First-principles data

[DD-r²SCAN] wurtzite aluminum nitride, C-vacancy pair (CN–VAl), net spin 1 μB at charge +1 and 0 μB at charge 0, in a metastable form at charge +1 (remark: it has rearranged away from the named sites; one charge is never the lowest (negative U); the same atoms are lower as another defect; such barriers missed their lab check, and real ones can be far lower): Marcus capture barrier (electron capture at charge +1) = 2.41 eV
[r²SCAN+rVV10 with HSE06 band edges] zinc blende ZnTe, interstitial Li (Liᵢ) (remark: the carriers may be the host's own; a lower state may be missing; a further charge may be stable): only stable charge = 1 e
[RPBE//r²SCAN+rVV10] a-Si₃N₄ with 4.3 NH₂/nm² and 4.3 NH/nm², etch step (*N)SiF3 + HF(g) → *NH + SiF4(g) (HF breaking the last Si-N back bond; once the site has reacted with 2 HF), at the Si that starts bonded to F at 1.58, F at 1.58, F at 1.58 and N at 1.67 Å, whose 1.67 Å bond breaks, 1.16 nm² cell (remark: not checked against measurements; its edge-sharing tetrahedra may be unusually reactive; one patch of a glass that a learned potential made; one site of one small amorphous model; the surface is metastable, as it has a lower form): reaction energy (from the separated reactants to the separated products) = -0.52 eV, reaction energy (from the separated reactants to the adsorbed products, before desorption) = -0.33 eV, desorption energy of the gaseous product = -0.19 eV
[r²SCAN+rVV10] clean W(110), surface W atom (bonded to 10 W, and to C of the adsorbate; level with the adsorbate-free surface's top heavy atom; one of 4 alike) beside reacted CF3 (split into CF (on W) and 2 × F (on W)), coverage 0.88 per nm² (remark: other products may be lower): shortest bond length W-W = 2.65 Å, longest bond length W-W = 3.32 Å, bond length W-C (to the adsorbate) = 2.08 Å
[r²SCAN with half a core hole] amorphous In-Ga-Zn oxide (In:Ga:Zn = 2:1:2), O atom (of a hydroxyl; neighbours Zn at 1.94 Å (which has 4 O), In at 2.06 Å (5 O); H at 0.987 Å; 0.99 Å from the defect) at interstitial H (charge +1; as a hydroxyl; nearest metals Zn at 2.5 Å, In at 2.7 Å, Zn at 2.7 Å, In at 2.8 Å and In at 3.5 Å), 1 eV broadening, energy scale calibrated to ZnO's measured peak (remark: such values missed their lab check; a learned potential made the glass; includes a lasting rearrangement of the glass): onset of the O K-edge absorption (where the cross-section reaches 0.25 Mb) = 533.34 eV, centroid of the O K-edge absorption (over 528 to 548 eV) = 540.08 eV, peak energy of the O K-edge absorption (1st of 2 peaks) = 537.6 eV, peak energy of the O K-edge absorption (2nd of 2 peaks) = 539.9 eV
[optB86b-vdW on r²SCAN geometries] molybdenum disilicide (I4/mmm), substitutional Sb impurity at the Si site (SbSi), rich limits set by the pure elements or spontaneous vacancies, ignoring other compounds (remark: not checked against measurements; may not be converged with the cell's size): solution energy (Mo-rich, Sb from bulk Sb) = 1.46 eV, solution energy (Si-rich, Sb from bulk Sb) = 2.15 eV
[G0W0@ωB97X-D3(BJ)//ωB97X-D3(BJ)] gaseous InMe3(NCMe), name: (acetonitrile)trimethylindium (remark: not checked against measurements): binding energy of occupied level 2 (counted from the highest, with levels of like energy grouped) = 11.4 eV, binding energy of occupied level 3 (counted from the highest, with levels of like energy grouped) = 12.9 eV, binding energy of occupied level 4 (counted from the highest, with levels of like energy grouped) = 13.6 eV, binding energy of occupied level 5 (counted from the highest, with levels of like energy grouped) = 15.3 eV, binding energy of occupied level 6 (counted from the highest, with levels of like energy grouped) = 17.0 eV, binding energy of occupied level 7 (counted from the highest, with levels of like energy grouped) = 18.3 eV
[r²SCAN] Cu on the Al site at the coincidence interface between NiAl(110) and Si-terminated 3C-SiC(111), one solute atom per 1.16 nm², matched at 10:14 surface cells, rotated by 10.9°, SiC strained by 1.4% and -0.6% (remark: this method missed its lab check; an idealized interface, with no sites tried inside the SiC; includes a transfer of charge that parted faces wouldn't have): Rice-Wang change in the work of separation per solute atom (negative if embrittling) (solute on the SiC fracture surface) = 2.11 eV, change in the work of separation per area (solute on the SiC fracture surface) = 0.29 J/m²
[PBEsol ΔSCF on r²SCAN+rVV10 geometries] hydroxyl-covered monoclinic HfO₂(001) with a bridging OH density of 7.6 × 10¹⁴ cm⁻², C atom (in C8H26N4Zr; bonded to 3 H and N; one of 8 alike) of reacted Zr(NMe2)4 (turned into C8H26N4Zr (with H2 from the slab, on O)), coverage 0.95 per nm² (remark: its lab check passed, but had no case like this; other products may be lower): core-level C 1s binding energy (from the vacuum level of the adsorbate-free surface, calibrated to one measured line) = 291.17 eV
[harmonic transition-state theory on RPBE//rev-vdW-DF2] reaction HCOOH* → HCO* + OH* on Ru(0001) precovered with 0.6 cymene per nm², 1.59 nm² cell, cymene: p-cymene: log10 of the forward rate constant in s⁻¹ (200 °C) = 6.1, log10 of the forward rate constant in s⁻¹ (300 °C) = 7.2, log10 of the forward rate constant in s⁻¹ (400 °C) = 7.9
[r²SCAN] amorphous phase of In-Ga-Zn-O with 1:3:2 cation stoichiometry, In atom (neighbours O at 2.03, 2.07, 2.19, 2.22 and 2.27 Å; nearest metal Ga at 3.05 Å; 2.29 Å from the defect) at an O vacancy (charge +2; the missing O was bonded to 2 In, 1 Ga and 1 Zn; nearest metals Zn at 2.2 Å, In at 2.3 Å, In at 2.3 Å, Ga at 2.9 Å and Ga at 3.2 Å) (remark: such values missed their lab check, which had only other elements; a learned potential made the glass): quadrupole coupling C_Q of ¹¹⁵In = -119 MHz, field-gradient asymmetry η = 0.46
[LAK on r²SCAN geometries] InP (F-43m) with Sc on 6.25% of the In sites (1.2×10²¹ cm⁻³), periodic array of neutral dopants, at the undoped r2SCAN+rVV10 lattice, no spin-orbit coupling (remark: not checked against measurements): mean energy of the second-lowest Sc d level in the conduction band (above the valence band edge) = 4.20 eV, bottom of the second-lowest Sc d level in the conduction band (above the valence band edge) = 4.00 eV, top of the second-lowest Sc d level in the conduction band (above the valence band edge) = 4.37 eV, filling of the second-lowest Sc d level in the conduction band = 0.0 %, share on Sc of the second-lowest Sc d level in the conduction band = 31 %
[r²SCAN] additional Ar atom in a-Ta₂N, mean over cells (remark: not checked against measurements; the glass itself settled at a site, which makes this unsure; the chain of hops may not join up in DFT; a most stable site has a host atom moved to another place, and a lower one may have been missed; leaves out a cell with no converged saddle; a learned potential made the glass): zero-point correction to the activation energy of diffusion = 0.00 eV
[DD-PBE0 on HSE06 geometries] zirconium silicate (I4₁/amd), P-Y pair (PSi–YZr), charge +1, spin 1/2, about Cs symmetry, nucleus: Si with 4 O at 1.59 to 1.69 Å, 1.69 Å from the atom with the most spin: net spin on the atom (in its Voronoi cell) = -0.015 electrons
[LAK on r²SCAN geometries] amorphous GaZnO_x (Ga/Zn = 1/1), Ga atom (bonded to 4 O; 3.96 Å from the defect) at interstitial H (charge -1; as H on metal; nearest metals Zn at 1.6 Å, Zn at 2.0 Å, Zn at 3.2 Å, Ga at 3.2 Å and Zn at 3.5 Å) (remark: such values missed their lab check; a learned potential made the glass; usually not the lowest form at this charge): quadrupole coupling C_Q of ⁷¹Ga = -21.7 MHz
[r²SCAN] interstitial Ge in amorphous Zr₂Al₂O₇, charge +3, Fermi level at mid-gap, mean over cells' lowest sites (remark: not checked against measurements; a learned potential made the glass): solution energy (against bulk Ge) = 2.15 eV, solution energy (against a free Ge atom) = -1.73 eV
[LAK on r²SCAN geometries] 4H-SiC (P63mc) with Se on 1.56% of the C sites (7.6×10²⁰ cm⁻³), periodic array of neutral dopants, site beside 4 Si (hexagonal), at the undoped r2SCAN lattice, site symmetry m, no spin-orbit coupling (remark: not checked against measurements; another form is close in energy, and other methods may prefer it; other states lie between the host-like edges): computed change in the band gap on doping (between the host-like band edges) = -0.049 eV
[r²SCAN] amorphous phase of In-Ga-Zn-O with 4:2:3 cation stoichiometry, In atom (with a share of the trapped electrons; neighbours O at 2.14, 2.22, 2.27 and 2.36 Å; nearest metal In at 2.84 Å; 1.84 Å from the defect) at an O vacancy holding one H (charge -1; as H on metal; the missing O was bonded to 2 In and 1 Ga; nearest metals In at 1.8 Å, In at 1.8 Å, Ga at 2.1 Å, In at 3.1 Å and Ga at 3.2 Å) (remark: such values missed their lab check, which had only other elements; a learned potential made the glass; it may ionize in a larger cell; metals trap two of the electrons, and in HSE06 such forms are almost never as stable as charge +1; the sign means little, as η is near 1): quadrupole coupling C_Q of ¹¹⁵In = 202 MHz, field-gradient asymmetry η = 0.87
[r²SCAN] tantalum disilicide (P6₂22), freestanding (0001) thin film (t = 0.87 nm), 4 atomic layers (remark: this method missed its lab check on elements' work functions): work function = 4.17 eV
[transition-state theory with Eckart tunneling on ωB97M-V//ωB97X-D3(BJ)] reaction of BBr₂OH with H₂O to form BBr(OH)₂ and HBr in the gas phase (remark: this method missed its lab check on rates): log10 of the reaction probability per collision (100 °C, high-pressure limit) = -8.7, log10 of the reaction probability per collision (200 °C, high-pressure limit) = -7.8, log10 of the reaction probability per collision (300 °C, high-pressure limit) = -7.2, log10 of the reaction probability per collision (400 °C, high-pressure limit) = -6.8
[PBEsol ΔSCF on r²SCAN+rVV10 geometries] bare, unpassivated (110) In₀.₅Ga₀.₅As, surface Ga atom (bonded to 3 As, and to O of the adsorbate; 2.6 Å below the adsorbate-free surface's top heavy atom) beside intact adsorbed O2, coverage 0.69 per nm² (remark: its lab check passed, but had no case like this; the alloy is an ordered stand-in; a bond of the surface opens): core-level Ga 2p3/2 binding-energy shift (relative to the substrate's own line) = 0.09 eV
[harmonic transition-state theory on RPBE//rev-vdW-DF2] bond-breaking step HCOOH* → CHOH* + oxygen adatom on molybdenum (110) with a preadsorbed CO density of 10.7 nm⁻², 1.12 nm² cell: log10 of the backward rate constant in s⁻¹ (300 °C, per site at unit coverages) = 1.0
[r²SCAN] amorphous In-Ga-Zn oxide (In:Ga:Zn = 2:3:1), O atom (bonded to 2 In, 1 Ga and 1 Zn; to 2 In and 2 Ga without the defect; 1.62 Å from the defect) at an O vacancy (charge +2; the missing O was bonded to 1 In, 2 Ga and 1 Zn; nearest metals In at 2.0 Å, Ga at 2.0 Å, Zn at 2.2 Å, Ga at 2.4 Å and Ga at 3.4 Å) (remark: such values missed their lab check; a learned potential made the glass; includes a lasting rearrangement of the glass): quadrupole coupling C_Q of ¹⁷O = 4.28 MHz, field-gradient asymmetry η = 0.21
[r²SCAN+rVV10] aniline adsorbed on bare rutile GeO2(110), coverage 0.93 per nm², intact (remark: depends on the slab's thickness): adsorption energy (negative if bound) = -2.22 eV